Calculated properties

Within RPBE//rev-vdW-DF2, the reaction WO2Cl2(g) + 8/3 BH3(g) → W(s) + 2/3 BCl3(g) + 2 BH2OH(g) + H2(g) (remark: this method missed its lab check, putting depositions too far uphill) is found to have an electronic reaction energy of -3.04 eV, a reaction free energy with each gas at 1 bar (200 °C) of -2.71 eV, a reaction free energy with each gas at 1 bar (300 °C) of -2.68 eV and a reaction free energy with each gas at 1 bar (400 °C) of -2.65 eV.

Within rev-vdW-DF2, the reaction Ni(iPr-dad)2(g) + 2 H2(g) → Ni(s) + 4 C2H4(g) + 4 HCN(g) + 4 CH4(g) (iPr-dad: 1,4-diisopropyl-1,4-diazabutadiene) (remark: this method missed its lab check, putting depositions too far uphill) is found to have an electronic reaction energy of 6.51 eV, a reaction free energy with each gas at 1 bar (200 °C) of -1.33 eV, a reaction free energy with each gas at 1 bar (300 °C) of -2.84 eV and a reaction free energy with each gas at 1 bar (400 °C) of -4.32 eV.

the reaction MoCp(CO)2(NO)(g) + 1/12 N2H4(g) → Mo(s) + 5/6 CpH(g) + 17/6 CO(g) + 7/12 N2(g) + 1/6 H2O(g) was studied in optB88-vdW//rev-vdW-DF2 (remark: this method missed its lab check, putting depositions too far uphill), where its electronic reaction energy equals 1.76 eV, its reaction free energy with each gas at 1 bar (200 °C) equals -0.83 eV, its reaction free energy with each gas at 1 bar (300 °C) equals -1.32 eV and its reaction free energy with each gas at 1 bar (400 °C) equals -1.80 eV.

Within optB88-vdW//rev-vdW-DF2, the overall reaction RuF5(g) + (5/6) Al(CH3)3(g) → Ru(s) + (5/6) AlF3(g) + (5/2) CH3F(g) (remark: this method missed its lab check, putting depositions too far uphill) is found to have an electronic reaction energy of -6.24 eV, a reaction free energy with each gas at 1 bar (200 °C) of -6.80 eV, a reaction free energy with each gas at 1 bar (300 °C) of -6.94 eV and a reaction free energy with each gas at 1 bar (400 °C) of -7.06 eV.